Simulation summary

compound, space group, case, functional, remark, result, observed
tetragonal WPt, P4/nmm, -, DFT (r2SCAN), -, intrinsic resistivity at 300 K 12.8 μΩ·cm, -
monoclinic CaCd₃F₄Cl₄, Pm, -, LC-ωPBE, doubtful: it includes the strain energy of another functional's geometry, "energy of mixing ΔE_mix (reference states: CdFCl and CaFCl, both in space group R3̄m) -3.122 meV per atom", -
trigonal KNaZn₂As₂, P3̄m1, -, DFT (PBEsol), -, atomic volume 23.5 Å^3/atom, -
wurtzite InP, P6₃mc, -1.6% uniaxial strain along [11-20], MACE-MPA-0 (machine-learned potential), -, lowest optical phonon frequency at Γ (imaginary shown as negative) 58.92 cm-1, -
tetragonal CaTiAu₂Ge, I4̄m2, -, HISS, -, K_0 93 GPa, -
tetragonal Sr₂Ni₂OSe₂F₂, I4/mmm, at 12 GPa, DFT (r2SCAN), -, electronic density of states near the Fermi level (within about 0.2 eV) 0.490 states/eV per atom, -
monoclinic Ag₂PbZrS₂Se₂, C2, -, DFT (r2SCAN), -, heat of formation -0.75 eV per atom, -
monoclinic ZnTeO₄, P2/c, -, DD-PBE0+SOC, -, "computed direct gap E_g,dir 3.834 eV", -
tetragonal Al₄NP₂Sb, P4̄m2, -, DFT (PBEsol), doubtful: the gap is so narrow that the bands may be crossed or inverted, computed energy gap 0.10 eV, -
trigonal CsRbZn₂P₂, P3̄m1, -, DFT-LDA, -, computed energy gap 0.47 eV, -
CuAu2Zn, P4mm, -, PET-OMat-S (machine-learned potential), -, heat of formation -0.11 eV per atom, -
tetragonal Pt₂Cu₂InSn, I4mm, -, DFT (PBEsol), -, K_0 150 GPa, -
KGeBi, R3m, -, SG4, -, heat of formation -0.14 eV per atom, -
trigonal RuIr₂, P3̄m1, -, HSE12, -, computed energy gap 0.00 eV, -
ZnTiO3, P-1, +2% biaxial strain in the (001) plane, DFT (r2SCAN), -, cell parameter a 5.568 Å; length of lattice vector b 5.603 Å; unit-cell parameter c 5.689 Å; density 3.729 g/cc; avg. NN distance r_NN 1.848 Å; shortest O–X distance (X in the first shell) 1.758 Å, unstrained ZnTiO3 (R-3): density 5.12 g/cm³ (298 K)
monoclinic LaSeO₃Cl, P2₁/m, -, r²SCAN+D3(BJ)-ATM, -, one-third of the trace of the high-frequency dielectric tensor 2.890; zero-frequency electronic refractive index (directional average) 1.700, -
tetragonal MgLa₄Ga, P4/mmm, -, DFT (r2SCAN), -, "free-carrier plasma energy averaged over all directions 3.620 eV; ω_p (basal plane) 4.176 eV; ω_p ∥ c 2.104 eV; mean ρ_0 × λ over crystal directions 13.71 10⁻¹⁶ Ω m²; basal-plane ρλ 10.60 10⁻¹⁶ Ω m²; bulk resistivity × MFP, c direction 33.16 10⁻¹⁶ Ω m²", -
monoclinic GeTiO₄, Cc, -, DFT (r2SCAN), -, density 2.519 g/cc; avg. NN distance r_NN 1.746 Å; cell parameter a 5.632 Å; length of lattice vector b 9.471 Å; unit-cell parameter c 9.126 Å; β (conventional cell) 92.28 °, -
V4NiGaC2, P-6m2, -, hybrid DFT (HSE06), -, heat of formation -0.51 eV per atom, -
AgSiSb, R3m, -, r²SCAN+D4, -, heat of formation 0.29 eV per atom, -
monoclinic Li₄Zn₄As₃P, Cm, -, MACE-MPA-0+D3(BJ) (machine-learned potential), -, atomic volume 15.9 Å^3/atom, -
tetragonal ZrVCu₂Ge₄, P4mm, -, DFT (PBEsol), -, density 7.796 g/cc; avg. NN distance r_NN 2.544 Å; cell parameter a 3.675 Å; unit-cell parameter c 8.826 Å; mean Zr-site bond distance (CN = 12) 2.884 Å, -
tetragonal SrCa₃S₄, P4/mmm, -0.75% uniaxial strain along [110], BEEF-vdW, -, strain energy 0.528 meV per atom; uniaxial stress (tension positive) -0.835 GPa, -
rhombohedral Mg₂SeTe, R3̄m, at 4 GPa, B3PW91, -, computed energy gap 1.66 eV, -